Simulation summary

the dissociative attachment process e + WSF → F + WS⁻ in the gas phase was studied in CCSD(T)//ωB97X-D3(BJ) (remark: not checked against measurements; includes a large, rough spin-orbit shift; a ground state's spin is unsure), where its reaction threshold energy from thermochemistry at 0 K equals 4.36 eV.
the dissociative attachment process e + InFBr → Br + InF⁻ in the gas phase was studied in ωB97M-V//ωB97X-D3(BJ) (remark: not checked against measurements), where its reaction threshold energy from thermochemistry at 0 K equals 1.01 eV.
the gas-phase dissociative electron attachment e⁻ + MoHF4 → MoF4 + H⁻ was studied in CCSD(T)//ωB97X-D3(BJ) (remark: not checked against measurements), where its reaction threshold energy from thermochemistry at 0 K equals 1.09 eV.
the gas-phase dissociative ionization e⁻ + SnCl3(dmae) → SnCl3⁺ + dmae + 2 e⁻ (dmae: 2-dimethylaminoethoxo) was studied in ωB97M-V//ωB97X-D3(BJ) (remark: not checked against measurements), where its reaction threshold energy from thermochemistry at 0 K equals 12.40 eV.
the Al(NH₂)₂ + F⁺ + 2e⁻ channel in the electron ionization of gas-phase AlF(NH₂)₂ was studied in PBE0-D3(BJ)//ωB97X-D3(BJ) (remark: not checked against measurements), where its reaction threshold energy from thermochemistry at 0 K equals 24.04 eV.
the dissociative attachment process e + MoF₃Cl₂ → Cl + MoF₃Cl⁻ in the gas phase was studied in PBE0-D3(BJ)//ωB97X-D3(BJ) (remark: not checked against measurements), where its reaction threshold energy from thermochemistry at 0 K equals 0.08 eV.
the gas-phase dissociative ionization e⁻ + AlCpH2 → AlCpH + H⁺ + 2 e⁻ was studied in r2SCAN-D4//ωB97X-D3(BJ) (remark: not checked against measurements), where its reaction threshold energy from thermochemistry at 0 K equals 16.78 eV.
the gas-phase dissociative ionization e⁻ + AlCl3(NCMe) → AlCl2(NCMe)⁺ + Cl + 2 e⁻ (NCMe: acetonitrile) was studied in PBE0-D3(BJ)//ωB97X-D3(BJ) (remark: not checked against measurements), where its reaction threshold energy from thermochemistry at 0 K equals 10.95 eV.
the gas-phase dissociative electron attachment e⁻ + LaHCl2 → LaCl2⁻ + H was studied in PBE0-D3(BJ)//ωB97X-D3(BJ) (remark: not checked against measurements), where its reaction threshold energy from thermochemistry at 0 K equals 1.65 eV.
the gas-phase dissociative electron attachment e⁻ + ZnEt(OMe) → Zn(OMe) + C2H5⁻ was studied in CCSD(T)//ωB97X-D3(BJ) (remark: not checked against measurements), where its reaction threshold energy from thermochemistry at 0 K equals 3.31 eV.
Within r2SCAN-D4//ωB97X-D3(BJ), the gas-phase dissociative ionization e⁻ + C2F5 → CF3 + CF2⁺ + 2 e⁻ (parent molecule: pentafluoroethyl radical) (remark: not checked against measurements) is found to have a reaction threshold energy from thermochemistry at 0 K of 13.58 eV.
Within r2SCAN-D4//ωB97X-D3(BJ), the Mo(CO)⁺ + PF₃⁻ channel in the electron-impact ion-pair dissociation of gas-phase Mo(CO)(PF₃) (remark: not checked against measurements; a ground state's spin is unsure) is found to have a reaction threshold energy from thermochemistry at 0 K of 8.44 eV.
Within r2SCAN-D4//ωB97X-D3(BJ), dissociative ionization of gaseous Si(CF₃)Cl₂ by electron impact to give SiCl₂ + CF₃⁺ + 2 e⁻ (remark: not checked against measurements) is found to have a reaction threshold energy from thermochemistry at 0 K of 10.93 eV.
the gas-phase dissociative electron attachment e⁻ + GaH2Et → GaHEt + H⁻ was studied in r2SCAN-D4//ωB97X-D3(BJ) (remark: not checked against measurements), where its reaction threshold energy from thermochemistry at 0 K equals 2.62 eV.
Within PBE0-D3(BJ)//ωB97X-D3(BJ), the gas-phase dissociative ionization e⁻ + ZnMePh → ZnMe⁺ + Ph + 2 e⁻ (remark: not checked against measurements) is found to have a reaction threshold energy from thermochemistry at 0 K of 10.70 eV.
Within ωB97M-V//ωB97X-D3(BJ), the gas-phase dissociative electron attachment e⁻ + NCl2 → NCl + Cl⁻ (remark: not checked against measurements) is found to have a reaction threshold energy from thermochemistry at 0 K of -1.63 eV.
Within ωB97M-V//ωB97X-D3(BJ), the gas-phase dissociative electron attachment e⁻ + Zr(NH2)2(NMe2)2 → Zr(NH2)(NMe2)2 + NH2⁻ (remark: not checked against measurements) is found to have a reaction threshold energy from thermochemistry at 0 K of 3.61 eV.
Within CCSD(T)//ωB97X-D3(BJ), the reaction GaCl₂(NH₃)(g) + e⁻ → GaCl(NH₃)(g) + Cl⁻(g) (remark: not checked against measurements) is found to have a reaction threshold energy from thermochemistry at 0 K of -0.99 eV.
the gas-phase dissociative electron attachment e⁻ + ZrCp(NH2) → ZrCp + NH2⁻ was studied in B2GP-PLYP-D3(BJ)//ωB97X-D3(BJ) (remark: not checked against measurements; a ground state's spin is unsure), where its reaction threshold energy from thermochemistry at 0 K equals 3.88 eV.
Within PBE0-D3(BJ)//ωB97X-D3(BJ), the gas-phase ion-pair formation e⁻ + BF3(NHMe2) → BF3⁻ + HNMe2⁺ + e⁻ (remark: not checked against measurements) is found to have a reaction threshold energy from thermochemistry at 0 K of 9.66 eV.
the reaction AsF₂Cl(g) + e⁻ → AsF₂(g) + Cl⁻(g) was studied in CCSD(T)//ωB97X-D3(BJ) (remark: not checked against measurements), where its reaction threshold energy from thermochemistry at 0 K equals -0.06 eV.
Within ωB97M-V//ωB97X-D3(BJ), the gas-phase ion-pair formation e⁻ + IrCp2 → IrCp⁺ + Cp⁻ + e⁻ (remark: not checked against measurements) is found to have a reaction threshold energy from thermochemistry at 0 K of 9.18 eV.
Within r2SCAN-D4//ωB97X-D3(BJ), the gas-phase dissociative electron attachment e⁻ + Co(SiH3) → Co + SiH3⁻ (remark: not checked against measurements) is found to have a reaction threshold energy from thermochemistry at 0 K of 1.13 eV.
Within B2GP-PLYP-D3(BJ)//ωB97X-D3(BJ), the dissociative attachment process e + MoBr(CO)₂ → Br + Mo(CO)₂⁻ in the gas phase (remark: not checked against measurements; a ground state's spin is unsure) is found to have a reaction threshold energy from thermochemistry at 0 K of 2.28 eV.